Calculated properties

With PBE0-D3(BJ)//ωB97X-D3(BJ), we obtain for the gas-phase dissociative electron attachment e⁻ + Ga(OEt)3 → Ga(OEt)2 + OEt⁻ (remark: not checked against measurements) a thermodynamic energy threshold E_thr at 0 K of 2.03 eV.

Calculations on the gas-phase reaction [BH2(NMe2)]2 → 2 BH2(NMe2) with ωB97M-V//PBE0-D3(BJ) (remark: not checked against measurements) yield a ΔH_diss(298 K) of 80.6 kJ/mol, a Gibbs free energy of reaction at 298 K and 1 bar of 21 kJ/mol, a Gibbs free energy of reaction at 500 K and 1 bar of -20 kJ/mol and a Gibbs free energy of reaction at 700 K and 1 bar of -60 kJ/mol.

With r²SCAN, we obtain for rs-AlN with 25 cation% Sc (no applied stress, one SQS realization with cell contents Al36Sc12N48) (remark: the same calculation in r2SCAN+rVV10 missed its lab check) a total energy difference with respect to the wurtzite phase of 202.4 meV per formula unit.

With r²SCAN, we obtain for a single Si self-diffusion hop by the vacancy mechanism in orthorhombic platinum silicide (PtSi) (#62) (jump vector (-0.36, -0.5, -0.17) in fractional coordinates, jump length 2.86 Å) (remark: not checked against measurements; the crystal distorts easily, so it may depend on the cell) a migration energy Em of 1.05 eV.

Calculations on dissociative electron capture by gaseous RhI(CO)2 to give Rh(CO)2⁻ and atomic iodine with CCSD(T)//ωB97X-D3(BJ) (remark: not checked against measurements) yield a thermodynamic energy threshold E_thr at 0 K of 0.46 eV.

Calculations on the gas-phase reaction MoOCl4 + Si(O)(OSiH3)2 → MoO(OSiCl(OSiH3)2)Cl3 (second reactant: a molecular model of a silanone, which is an Si=O; surface modeled: silica) with ωB97X-D3(BJ) (remark: the new group bends back onto the metal, which a surface may not allow) yield a q_Hirshfeld(Mo) in the product of 0.86 e and a product Hirshfeld net charge on the reaction-site Si of 0.55 e.

Calculations on the reaction Mo(PhEt)2 → Mo(PhEt)* + PhEt (Mo(PhEt)2 = bis(ethylbenzene)molybdenum) on amorphous Si3N4 film surface with NH2 and NH site densities of 4.3 and 4.3 nm⁻², respectively (slab cell with a surface area of 1.16 nm²) with rev-vdW-DF2//r²SCAN+rVV10 (remark: r2SCAN+rVV10 missed its lab check on barriers; a lower path may exist; a structure isn't fully relaxed; from a constrained structure, not a true saddle; its edge-sharing tetrahedra may be unusually reactive; one patch of a glass that a learned potential made; the slab has a lower form) yield a transition-state energy referenced to the reactants at infinite separation of 0.89 eV.

With ωB97M-V//r²SCAN+rVV10, we obtain for MoO2Cl2 adsorbed on a full inhibitor layer of butylphosphonic acid (bound by BuPO3H2 + OH* → PC4H10O3* + H2O; 3.4 per nm²), less one molecule per cell, on a-TiO2 with a surface OH coverage of 4.1 per nm² (slab cell with a surface area of 1.46 nm²) (remark: not checked against measurements; one patch of a glass that a learned potential made; the reference layer relaxed to a lower form) a molecular adsorption energy (negative if bound) of -0.82 eV.

With PBEsol, we obtain for the Cr(i) defect in α-gallium nitride (at the global minimum of its migration energy profile) (remark: not checked against measurements) a relaxation volume in charge state +3 with the Fermi level at the valence band maximum of 12.6 Å³ and a relaxation volume of the defect with charge +3, electron chemical potential at the CBM of 29.4 Å³.

Calculations on the aqueous cleavage of the Zn-O bond of Zn(OH)(H2O)2-OGa(OH)2(H2O) (a cluster model of an oxide of In, Ga, Zn or Sn, such as IGZO or ITO) by F⁻ (3 additional explicit waters, etchant concentration 1 mol/L, via initial coordination of the entering group to the metal) with ωB97M-V/C-PCM//B3LYP-D4 (remark: this method missed its lab check; the change with temperature is unreliable; the metal has fewer neighbors than in many solids, so may react far more easily than its film; the metal may hold too few waters; ωB97M-V's barriers on metals are below measured ones; forms with a further bridge, which can be much lower, were left out) yield a log10 of the Eyring rate constant per bond (s⁻¹) at 80 °C and 1 M etchant of 8.7.

With transition-state theory on rev-vdW-DF2//r²SCAN+rVV10 (no better than guessing on published processes), we obtain for the initial uptake of MoCl5 after the inhibitor aniline (100 Pa; a full layer wherever it stays) on bare TiN(100) versus amorphous SiO2 with 4.1 OH per nm² (precursor at 10 Pa) (remark: this method missed its lab check on sticking probabilities; first steps on ideal surfaces, not a film's selectivity; one patch of a glass that a learned potential made; the slab has a lower form; this approach missed its lab check on selectivity; uptake on SiO2 may be too low; uptake on TiN(100) is rough) a log₁₀ of the uptake selectivity ratio, TiN(100) over SiO2, at 250 °C of -9.9.

Calculations on SiI2(ads) → SiI(ads) + I(ads) on Si-terminated NbSi2(10-12) with harmonic transition-state theory on optB88-vdW//rev-vdW-DF2 (remark: the same calculation in rev-vdW-DF2 missed its lab check on barriers; a pose with a barely broken bond is lower) yield a log10 kb (s⁻¹ per site, unit coverages) at 300 °C of 4.5.

With r²SCAN+rVV10, we obtain for monoclinic P21/c Hf0.5Zr0.5O2 co-doped with Ca (6.25%) and Nb (12.5%) on the cation sublattice (no applied stress, one SQS realization with cell contents Hf13Zr13Nb4Ca2O64) (remark: not checked against measurements) an energy referenced to the polar Pca21 structure of -53.5 meV per formula unit.

Calculations on the first transition state in the aqueous cleavage of the Zn-O bond of Zn(OH)(H2O)2-OZn(OH)(H2O)2 (a cluster model of an oxide of In, Ga, Zn or Sn, such as IGZO or ITO) by H2PO4⁻ (3 further explicit waters, etchant at 1 mol/L, a path on which the metal first binds the new group; at this point: Zn-O forms) with ωB97M-V/SMD//B3LYP-D4 yield a bond order (Wiberg) of the Zn–O linkage to the departing fragment of 0.19, a central Zn atomic charge (IAO) of 1.56 e and an IAO partial charge of the leaving oxygen atom of -1.09 e.

With DD-PBE0 on HSE06 geometries, we obtain for B on Si's site next to interstitial Fe in diamond cubic Si (Fd-3m) (charge +1, spin 2, about Cs symmetry, nucleus: Si with 1 B at 2.14 Å, 3 Si at 2.37 to 2.45 Å and 1 Fe at 2.64 Å, 2.64 Å from the atom with the most spin) (remark: the isotropic part lacks core polarization) an isotropic hyperfine constant a(²⁹Si) of -4.22 MHz and an anisotropic HF interaction constant b for ²⁹Si (defined by A∥ = a + 2b) of -0.66 MHz.

With scalar-relativistic PBE0, we obtain for a two-atom system of uncharged O and Bi in free space (lowest state found, E(AB) − E(A) − E(B)) (remark: not checked against measurements; lacks spin-orbit coupling, which matters here) an energy relative to the separated atoms at R = 1.5 Å of 2.204 eV, an energy relative to the separated atoms at R = 1.6 Å of -0.830 eV and an energy relative to the separated atoms at R = 1.8 Å of -3.205 eV.

With binary-encounter-Bethe (BEB) theory on Hartree-Fock orbitals with an ωB97M-V threshold, we obtain for gaseous ReF6 (name: rhenium hexafluoride) (remark: not checked against measurements; Hartree-Fock's electronic state may differ from DFT's) a ⟨σ_ion v⟩ for Maxwellian electrons at kT_e = 2 eV of 1.4e-17 m³/s, a ⟨σ_ion v⟩ for Maxwellian electrons at kT_e = 3 eV of 2e-16 m³/s, a ⟨σ_ion v⟩ for Maxwellian electrons at kT_e = 5 eV of 2.7e-15 m³/s and a ⟨σ_ion v⟩ for Maxwellian electrons at kT_e = 10 eV of 2.7e-14 m³/s.

With PBE0-D3(BJ)//ωB97X-D3(BJ), we obtain for gas-phase dissociative attachment (e + Ge(SH)2 → SH⁻ + Ge(SH)) (remark: not checked against measurements) a thermodynamic energy threshold E_thr at 0 K of 1.08 eV.

Calculations on the gas-phase dissociative electron attachment e⁻ + Zr(OMe)4(OH2) → Zr(OMe)4⁻ + H2O with ωB97M-V//ωB97X-D3(BJ) (remark: not checked against measurements) yield a thermodynamic energy threshold E_thr at 0 K of 0.93 eV.

Calculations on an extra Ni atom in organosilicate glass (SiCOH) with two methyl groups to three Si (charge 0, mean over cells' lowest sites) with r²SCAN (remark: not checked against measurements; the glass is a bond-switching model) yield an E_sol vs. bulk Ni of 2.84 eV and a solution energy relative to an isolated Ni atom of -1.75 eV.

With r²SCAN-D4//ωB97X-D3(BJ), we obtain for gaseous MoOI2 (name: diiodooxomolybdenum) (remark: not checked against measurements; probably a little low, as the bonds to iodine come out too short) a vertical EA of 1.96 eV and a VDE of the anion of 2.08 eV.

With DD-RSH-CAM, we obtain for the Zn(In) defect in zincblende indium antimonide (remark: this method missed its lab check) an upper limit of the stable charge-state range of 0.00 e and a minimum stable charge state of -1 e.

With rev-vdW-DF2//r²SCAN+rVV10, we obtain for the reaction HCl(g) → HCl(surface, split or whole) on HCl-adsorbed InP(110) (surface density 0.7 HCl nm⁻², no preadsorbed species) (A = 1.47 nm² per surface cell) (remark: r2SCAN+rVV10 missed its lab check on metals) an average reaction energy from zero to this coverage of -1.36 eV.

Calculations on the gas-phase dissociation ZnHMe → ZnMe + H with B2GP-PLYP-D3(BJ)//ωB97X-D3(BJ) (remark: not checked against measurements) yield a bond dissociation energy (BDE) at 0 K of 3.28 eV.

Calculations on the reaction O-H* + TiCl4 → O-TiCl3* + HCl at a full inhibitor layer of acetic acid (bound by AcOH + OH* → C2H3O2* + H2O; 3.4 per nm²) on amorphous SiO2 with 4.1 OH per nm² (1.45 nm² cell) with r²SCAN+rVV10 (remark: not checked against measurements; one patch of a glass that a learned potential made; the slab has a lower form) yield a transition-state energy referenced to the reactants at infinite separation of 0.54 eV, a surface reaction barrier starting from the adsorbed state of 1.39 eV, a final-state energy with products adsorbed, relative to reactants at infinite separation of -0.05 eV and a net reaction energy with reactants and products at infinite separation of 0.15 eV.

With rev-vdW-DF2, we obtain for SiCl2I2 adsorbed on Si-terminated IrSi(011) (axes b < a < c) an adsorption zero-point energy difference, adsorbed minus free state of 0 eV, a net charge of the adsorbed species by Bader analysis of 0.05 e, an adsorption-induced work function shift Δφ for a surface area of 1.57 nm² per adsorbate of -0.32 eV and a highest harmonic vibrational frequency of the adsorbate of 547 cm⁻¹.

Calculations on Al(N(CH3)2)3 adsorbed on a (100)-oriented, aluminum-terminated RuAl substrate with detailed balance with unit sticking on RPBE//rev-vdW-DF2 (remark: the same calculation in rev-vdW-DF2 missed its lab check on binding energies) yield a log10 of the desorption rate constant in s⁻¹ at 200 °C of 8.4, a log10 of the desorption rate constant in s⁻¹ at 300 °C of 10.4 and a log10 of the desorption rate constant in s⁻¹ at 400 °C of 11.7.

Calculations on a Zn atom (bonded to 4 O; 3.80 Å from the defect) at an O vacancy holding one H (charge +1; as H on metal; the missing O was bonded to 2 In and 1 Ga; nearest metals Ga at 1.8 Å, In at 2.3 Å, In at 2.4 Å, Ga at 3.3 Å and In at 3.4 Å) in low-density amorphous structure of InGaZnO4 at 5.24 grams per cubic centimetre with r²SCAN (remark: such values missed their lab check; a learned potential made the glass) yield a ⁶⁷Zn quadrupole coupling C_Q (eQV_zz/h) of 26.0 MHz and a quadrupole asymmetry parameter η of 0.30.

With PBEsol (partly with r²SCAN force constants) + T-matrix and Boltzmann transport, we obtain for Hf on In's site in bixbyite In2O3 (Ia-3) (C2-symmetric In site, charge +1, no free-carrier scattering, 1e20 defects/cm³) (remark: the same calculation in r2SCAN missed its lab check on dopants that give free carriers) a mean rate of pure mass-difference scattering of phonons by defects at 0.5 THz of 0.0054 ns⁻¹, a mean rate of pure mass-difference scattering of phonons by defects at 1 THz of 0.095 ns⁻¹, a mean rate of pure mass-difference scattering of phonons by defects at 1.5 THz of 0.59 ns⁻¹, a mean rate of pure mass-difference scattering of phonons by defects at 2 THz of 2.8 ns⁻¹, a mean rate of pure mass-difference scattering of phonons by defects at 3 THz of 19 ns⁻¹ and a mean rate of pure mass-difference scattering of phonons by defects at 4 THz of 21 ns⁻¹.

With r²SCAN with HSE06 band edges, we obtain for the C(N) defect in monoclinic InAl7N8 (#8) (chemically ordered alloy, host site 2a with 4-fold Al coordination, d_avg = 1.92 Å, μ_C = 0 eV and μ_N = -0.2 eV vs. the elements) (remark: not checked against measurements) a defect formation energy of the +2 charge state for EF at the valence band edge of 4.18 eV, a defect formation energy of the +1 charge state for EF at the valence band edge of 3.88 eV, a defect formation energy of the 0 charge state for EF at the valence band edge of 4.46 eV, a defect formation energy of the -1 charge state for EF at the valence band edge of 6.22 eV and a midgap formation energy of 3.95 eV.

Calculations on ZrO2 (Pca2₁) (monodomain (001) film at a biaxial strain of +1%, Voigt axes set with 1 on the long axis and 3 on the polarization vector counted from the fluorite structure) with r²SCAN (remark: not checked against measurements) yield an elastic stiffness C44 of 84 GPa, an elastic stiffness C55 of 75 GPa and an elastic stiffness C66 of 109 GPa.

With PBEsol on rescaled r²SCAN geometries, we obtain for an isolated 1.11 nm thick (0001) slab of hexagonal molybdenum phosphide (MoP) (#187) (7-atomic-layer slab, Mo termination on both surfaces, ordered N overlayer adsorbed on the upper one at a coverage of 5.5 atoms/nm²) (remark: not checked against measurements) a [E(slab + n N) − E(slab) − (n/2) E(N2)]/n without ZPE of -2.13 eV.